First-principles data

ωB97X-D3(BJ) run on gaseous LaI2⁻, singlet, anion of: lanthanum diiodide finished: centre-to-ligand La–I distance = 2.946 angstrom, I–La–I angle = 157 °